hybrid DFT (HSE06) gives a Co_{i} center in MgO a distance from the Co atom to its nearest neighbour, O (charge +3) of 1.74 Å, a distance from the Co atom to its nearest neighbour, O (charge +2) of 1.82 Å, a distance from the Co atom to its nearest neighbour, O (charge +1) of 1.73 Å, a distance from the Co atom to its nearest neighbour, O (charge 0) of 1.79 Å and a distance from the Co atom to its nearest neighbour, O (charge -1) of 1.85 Å.

DFT (r2SCAN) predicts that a Co_{i} center in corundum (Al2O3) (remark: this charge state isn't settled) has a distance from the Co atom to its nearest neighbour, O (charge +3) of 1.88 Å, a distance from the Co atom to its nearest neighbour, O (charge +2) of 1.91 Å, a distance from the Co atom to its nearest neighbour, O (charge -1) of 1.83 Å and a distance from the Co atom to its nearest neighbour, O (charge -3) of 1.96 Å.

hybrid DFT (HSE06) predicts that a Co_{Zr} center in HfZrO4 (space group No. 65) has a distance from the Co atom to its nearest neighbour, O (charge -2) of 2.13 Å and a displacement of the Co atom from the lattice site (charge -2) of 0.00 Å.

hybrid DFT (HSE06) predicts that a Co_{i} center in α-Ga2O3 has a distance from the Co atom to its nearest neighbour, O (charge +4) of 1.84 Å, a distance from the Co atom to its nearest neighbour, O (charge +3) of 1.90 Å, a distance from the Co atom to its nearest neighbour, O (charge +2) of 2.03 Å and a distance from the Co atom to its nearest neighbour, O (charge +1) of 2.10 Å.

DD-RSH-CAM gives a Co_{i} center in ferroelectric orthorhombic ZrO2 a distance from the Co atom to its nearest neighbour, O (charge +4) of 1.82 Å, a distance from the Co atom to its nearest neighbour, O (charge +3) of 1.89 Å, a distance from the Co atom to its nearest neighbour, O (charge +2) of 1.92 Å, a distance from the Co atom to its nearest neighbour, O (charge +1) of 1.99 Å, a distance from the Co atom to its nearest neighbour, O (charge 0) of 1.96 Å and a distance from the Co atom to its nearest neighbour, O (charge -1) of 1.94 Å.

DD-RSH-CAM gives a Co_{Ba} center in tetragonal BaTiO3 (space group No. 99) (remark: the perfect host is probably unstable at 0 K) a distance from the Co atom to its nearest neighbour, O (charge +3) of 1.84 Å, a displacement of the Co atom from the lattice site (charge +3) of 1.42 Å, a distance from the Co atom to its nearest neighbour, O (charge +1) of 1.89 Å, a displacement of the Co atom from the lattice site (charge +1) of 1.30 Å, a distance from the Co atom to its nearest neighbour, O (charge 0) of 2.04 Å and a displacement of the Co atom from the lattice site (charge 0) of 1.15 Å.

hybrid DFT (HSE06) gives a Co_{i} center in rutile SnO2 (space group No. 136) (remark: this charge state isn't settled) a distance from the Co atom to its nearest neighbour, O (charge +3) of 1.84 Å and a distance from the Co atom to its nearest neighbour, O (charge +2) of 1.91 Å.

DD-RSH-CAM gives a Co_{Al} center in normal spinel MgAl2O4 (remark: this charge state isn't settled) a distance from the Co atom to its nearest neighbour, O (charge +2) of 1.86 Å, a displacement of the Co atom from the lattice site (charge +2) of 0.19 Å, a distance from the Co atom to its nearest neighbour, O (charge 0) of 1.97 Å, a displacement of the Co atom from the lattice site (charge 0) of 0.00 Å, a distance from the Co atom to its nearest neighbour, O (charge -1) of 2.08 Å and a displacement of the Co atom from the lattice site (charge -1) of 0.00 Å.

DD-RSH-CAM predicts that a Co_{i} center in monoclinic HfO2 (space group No. 14) (remark: this charge state isn't settled) has a distance from the Co atom to its nearest neighbour, O (charge +5) of 1.82 Å, a distance from the Co atom to its nearest neighbour, O (charge +3) of 1.81 Å, a distance from the Co atom to its nearest neighbour, O (charge +2) of 1.93 Å, a distance from the Co atom to its nearest neighbour, O (charge +1) of 1.99 Å, a distance from the Co atom to its nearest neighbour, O (charge 0) of 1.95 Å and a distance from the Co atom to its nearest neighbour, O (charge -1) of 1.99 Å.

DFT (r2SCAN) predicts that a Co_{i} center in bromellite (BeO) has a distance from the Co atom to its nearest neighbour, O (charge +3) of 1.85 Å, a distance from the Co atom to its nearest neighbour, O (charge +1) of 1.92 Å, a distance from the Co atom to its nearest neighbour, O (charge 0) of 1.82 Å, a distance from the Co atom to its nearest neighbour, Be (charge -1) of 1.77 Å, a distance from the Co atom to its nearest neighbour, Be (charge -2) of 1.82 Å and a distance from the Co atom to its nearest neighbour, Be (charge -3) of 1.85 Å.

hybrid DFT (HSE06) predicts that a Co_{i} center in ZnO has a distance from the Co atom to its nearest neighbour, O (charge +2) of 2.01 Å and a distance from the Co atom to its nearest neighbour, O (charge +1) of 1.79 Å.

DFT (r2SCAN) predicts that a Co_{i} center in rutile TiO2 has a distance from the Co atom to its nearest neighbour, O (charge +4) of 1.84 Å, a distance from the Co atom to its nearest neighbour, O (charge +3) of 1.84 Å, a distance from the Co atom to its nearest neighbour, O (charge +2) of 1.84 Å and a distance from the Co atom to its nearest neighbour, O (charge +1) of 1.93 Å.